Q: What does PBE+D3(BJ) give for orthorhombic InHClF (space group Pmmm) (remark: doubtful: it includes the strain energy of another functional's geometry)?
A: The ΔE_mix vs. P4/mmm InHF₂ and P4/mmm InHCl₂ is 0.808 meV per atom.